Crystal, Symmetry, System, Method, Remark, Result, experiment
(11-20)-oriented MgSnAs2 surface, "R3m, no. 160", slab thickness = 6.5 Å, RPBE, -, specific surface energy 0.46 J m-2, -
rutile HfO2, P42/mnm, "neutral H interstitial, 24-atom cell", mBJ, -, calculated largest eigenvalue gap in the neighborhood of the Fermi level 5.813 eV; calculated HOMO-LUMO gap 0.000 eV, undoped HfO2 (phase not stated): band gap 5.68 eV
AlB2N3, -, sheet, GGA-PBEsol, doubtful: the cell and its end members may not have kept one structure, enthalpy of mixing from the two-dimensional end members BN and AlN of the same structure type 121.7 meV/atom, -
SnGeO4, P21/c, "(001) surface, 7.4 Å film", rigid-ion Morse (force field), -, specific surface energy 2.16 J m-2, -
AuSbTe2, R3m, "(11-20) surface, 4.2 Å film", GGA-PBEsol, doubtful: the gap is so narrow that the bands may be crossed or inverted, calculated energy gap 0.10 eV, -
(001)-oriented BiS2 surface, "C2/m, no. 12", slab thickness = 13.2 Å, GGA-PBEsol, -, ionization energy 4.91 eV, -
Au, -, "(111)-oriented film, around 12 angstroms thick, outermost gold swapped out for platinum", r²SCAN, -, average DOS within approximately ±0.2 eV of the Fermi level 0.439 states/eV per atom, -
WReS3Te, "P2_1/m, no. 11", "free-standing 2D crystal, 1-layer-thick film", r2SCAN+rVV10, doubtful, work function φ 4.87 eV, -
ordered Ga0.75Al0.25P0.5As0.5, "P3m1, no. 156", "neutral vacancy on the Ga sublattice (site 3 of 3), 32-atom host supercell", GGA-PBE, "doubtful: the moment doesn't fit the electron count, so bands are partly filled on this k-mesh", net spin magnetic moment per cell 0.667 μ_B; largest local spin magnetic moment μ_spin 0.077 μ_B, -
CdI2-type SnSe2, -, "free-standing 2D crystal, 1-layer-thick film", PBE+D3(BJ), -, E_f -0.27 eV atom⁻¹, -
ordered CdS0.5Se0.5, "P4/mmm, no. 123", -, GGA-PBEsol, -, average DOS within approximately ±0.4 eV of the Fermi level 0.124 states/eV per atom, -
(100)-oriented AgCuS surface, "Cmcm, no. 63", slab thickness = 3.9 Å, GGA-PBE, doubtful: it includes the strain energy of another functional's geometry, specific surface energy 0.16 J m-2, -